First-principles data

At the scalar-relativistic CCSD(T) level, a pair of neutral Zn and Ge atoms in vacuum (classical trajectories on the repulsive branch of the lowest potential curve found, at the stated c.m. energy) (remark: not checked against measurements) shows a momentum-transfer cross section (at 100 eV) of 3.64 Å² and a momentum-transfer cross section (at 300 eV) of 2.33 Å².
At the scalar-relativistic PBE0 level, a pair of neutral B and Re atoms in vacuum (classical trajectories on the repulsive branch of the lowest potential curve found, at the stated c.m. energy) (remark: not checked against measurements) shows a momentum-transfer cross section (at 100 eV) of 2.52 Å², a momentum-transfer cross section (at 300 eV) of 1.48 Å², a momentum-transfer cross section (at 1000 eV) of 0.715 Å² and a momentum-transfer cross section (at 3000 eV) of 0.327 Å².
At the scalar-relativistic LDA level, a pair of neutral Cl and Ba atoms in vacuum (classical trajectories on the repulsive branch of the lowest potential curve found, at the stated c.m. energy) (remark: not checked against measurements) shows a momentum-transfer cross section (at 100 eV) of 4.83 Å², a momentum-transfer cross section (at 300 eV) of 2.86 Å², a momentum-transfer cross section (at 1000 eV) of 1.40 Å² and a momentum-transfer cross section (at 3000 eV) of 0.677 Å².
At the scalar-relativistic PBE0 level, a pair of neutral Li and O atoms in vacuum (classical trajectories on the repulsive branch of the lowest potential curve found, at the stated c.m. energy) (remark: not checked against measurements) shows a momentum-transfer cross section (at 100 eV) of 0.803 Å², a momentum-transfer cross section (at 300 eV) of 0.352 Å², a momentum-transfer cross section (at 1000 eV) of 0.123 Å² and a momentum-transfer cross section (at 3000 eV) of 0.0354 Å².